Simulation summary

Within B3LYP, ordered Ba0.5Sr1.5InGaO5 (P1) (remark: doubtful: it includes the strain energy of another functional's geometry) is found to have a mixing enthalpy with respect to Ima2 Ba2InGaO5 and Ima2 Sr2InGaO5 of 2.166 meV/atom.